| Compound | Symmetry | Case | Functional | Volume [Å³ per atom] |
|---|---|---|---|---|
| ordered Si0.3Ge0.7 | #160 | under biaxial strain of +2% in the (0001) plane | GAM | 24.0 |